Calculated properties

Ba₂LaNbO₆ (C2/m, no. 12), +3% shear deformation between [010] and [100]
functional: DFT (PBEsol)
remark: doubtful
harmonic mean of the directional hole effective masses: 2.016 m_0

CdSiBr₆ (R3̄, no. 148)
functional: DFT (PBEsol)
harmonic mean of the directional hole effective masses: 1.079 m_0
Hill shear modulus: 14.23 GPa
VRH Young's modulus: 36.39 GPa
elastic stiffness coefficient c11: 40.85 GPa
elastic stiffness coefficient c12: 13.67 GPa

scheelite-type CaMoO4 (I41/a), +4.5% shear strain between [110] and [001]
functional: HSE06 hybrid DFT
remark: doubtful
harmonic mean of the directional hole effective masses: 2.145 m_0

ordered Ga₀.₅Al₀.₅P₀.₂₅As₀.₇₅ (P3m1, no. 156), +2% [0001] uniaxial strain
functional: DFT (PBEsol)
harmonic mean of the directional hole effective masses: 0.175 m_0
elastic strain energy: 3.882 meV atom⁻¹
stress along the uniaxial loading direction (positive for tension): 2.802 GPa

C₆Al₂Cl₁₀N₂S₄ (P1̄, no. 2), at p = 1.5 GPa
functional: r2SCAN+rVV10
harmonic mean of the directional hole effective masses: 3.150 m_0

Sn₂ZrSSe₅ (P3m1, no. 156)
functional: optB86b-vdW
remark: doubtful
harmonic mean of the directional hole effective masses: 0.674 m_0

La3Y2LuO9 (P3m1), -2.25% biaxial strain in the (10-10) plane
functional: r2SCAN meta-GGA
remark: doubtful
harmonic mean of the directional hole effective masses: 3.889 m_0

Mg₃La₂LuN₃O₃ (C2/m, no. 12)
functional: r2SCAN meta-GGA
remark: doubtful
harmonic mean of the directional hole effective masses: 0.920 m_0